When KLiH2O2 [Pm, #6] is calculated with DFT-PBEsol, the average nearest-neighbor distance at the 14-coordinate K site is 2.865 angstrom.